| Crystal | Space group | Method | Result |
|---|---|---|---|
| ScGeTe$_4$ | #36 | r2SCAN+rVV10 | elastic constant C$_{11}$ 69.5 GPa; elastic constant C$_{12}$ 17.6 GPa; elastic constant C$_{13}$ 9.3 GPa; elastic constant C$_{22}$ 29.0 GPa; elastic constant C$_{23}$ 18.6 GPa; elastic constant C$_{33}$ 59.2 GPa |
| HfCuSi | Pnma | r2SCAN | elastic constant C$_{44}$ 123 GPa; elastic constant C$_{55}$ 96.0 GPa; elastic constant C$_{66}$ 104 GPa |
| CaScIn | #194 | r2SCAN | elastic constant C$_{11}$ 109 GPa; elastic constant C$_{12}$ 32.5 GPa; elastic constant C$_{13}$ 22.6 GPa; elastic constant C$_{33}$ 69.2 GPa; elastic constant C$_{44}$ 39.0 GPa |
| BaCo$_2$Sn$_8$ | #66 | r2SCAN | elastic constant C$_{44}$ 21.8 GPa; elastic constant C$_{55}$ 32.3 GPa; elastic constant C$_{66}$ 26.4 GPa |
| Sr$_2$RhPdIn$_4$ | #38 | r2SCAN | elastic constant C$_{11}$ 94.3 GPa; elastic constant C$_{12}$ 61.3 GPa; elastic constant C$_{13}$ 30.8 GPa; elastic constant C$_{22}$ 105 GPa; elastic constant C$_{23}$ 37.6 GPa; elastic constant C$_{33}$ 61.2 GPa |
| MnRuO$_4$ | #109 | r2SCAN+U | elastic constant C$_{11}$ 410 GPa; elastic constant C$_{12}$ 3.0 GPa; elastic constant C$_{13}$ 149 GPa; elastic constant C$_{33}$ 434 GPa; elastic constant C$_{44}$ 127 GPa; elastic constant C$_{66}$ 37.2 GPa |
| AuScSnS$_3$ | #63 | r2SCAN | elastic constant C$_{44}$ 17.6 GPa; elastic constant C$_{55}$ 25.5 GPa; elastic constant C$_{66}$ 31.9 GPa |
| ordered ZrGa$_{1.5}$Al$_{1.5}$ | #47 | r2SCAN | elastic constant C$_{11}$ 181 GPa; elastic constant C$_{12}$ 80.3 GPa; elastic constant C$_{13}$ 78.9 GPa; elastic constant C$_{22}$ 172 GPa; elastic constant C$_{23}$ 75.4 GPa; elastic constant C$_{33}$ 141 GPa |